First-principles data

[binary-encounter-Bethe (BEB) theory on Hartree-Fock orbitals with an ωB97M-V threshold] gaseous AuMe(PF3), name: methyl(trifluorophosphine)gold (remark: not checked against measurements; Hartree-Fock's electronic state may differ from DFT's): Maxwellian electron-impact ionization rate coefficient at T_e = 2 eV = 2.6e-16 m³/s, Maxwellian electron-impact ionization rate coefficient at T_e = 3 eV = 2.1e-15 m³/s, Maxwellian electron-impact ionization rate coefficient at T_e = 5 eV = 1.4e-14 m³/s, Maxwellian electron-impact ionization rate coefficient at T_e = 10 eV = 7.8e-14 m³/s
[binary-encounter-Bethe (BEB) theory on Hartree-Fock orbitals with an ωB97M-V threshold] gaseous Ir(CO)(N2), name: carbonyl(dinitrogen)iridium (remark: not checked against measurements; Hartree-Fock's electronic state may differ from DFT's): Maxwellian electron-impact ionization rate coefficient at T_e = 2 eV = 5e-16 m³/s, Maxwellian electron-impact ionization rate coefficient at T_e = 3 eV = 3.3e-15 m³/s, Maxwellian electron-impact ionization rate coefficient at T_e = 5 eV = 1.8e-14 m³/s, Maxwellian electron-impact ionization rate coefficient at T_e = 10 eV = 8.2e-14 m³/s
[binary-encounter-Bethe (BEB) theory on Hartree-Fock orbitals with an ωB97M-V threshold] gaseous Ga(O2CH), name: (formato)gallium (remark: not checked against measurements): Maxwellian electron-impact ionization rate coefficient at T_e = 2 eV = 1.9e-16 m³/s, Maxwellian electron-impact ionization rate coefficient at T_e = 3 eV = 1.4e-15 m³/s, Maxwellian electron-impact ionization rate coefficient at T_e = 5 eV = 8.8e-15 m³/s, Maxwellian electron-impact ionization rate coefficient at T_e = 10 eV = 4.6e-14 m³/s
[binary-encounter-Bethe (BEB) theory on Hartree-Fock orbitals with an ωB97M-V threshold] gaseous AlMe2(StBu), name: (tert-butanethiolato)dimethylaluminium (remark: not checked against measurements): Maxwellian electron-impact ionization rate coefficient at T_e = 2 eV = 6.5e-16 m³/s, Maxwellian electron-impact ionization rate coefficient at T_e = 3 eV = 5e-15 m³/s, Maxwellian electron-impact ionization rate coefficient at T_e = 5 eV = 3.2e-14 m³/s, Maxwellian electron-impact ionization rate coefficient at T_e = 10 eV = 1.6e-13 m³/s